Computed values

monoclinic NaLiMn2S4 (Pm) by GGA-PBE => min. Li–1NN distance 2.318 angstrom, largest Li–ligand distance in the first coordination shell 2.342 angstrom
monoclinic LiCo2GaO4 (C2/m) by GGA-PBEsol => min. Li–1NN distance 1.992 angstrom, largest Li–ligand distance in the first coordination shell 1.992 angstrom